Computed values

According to DFT (LDA), MgY3O in Pm-3m has a bulk modulus of 80 GPa.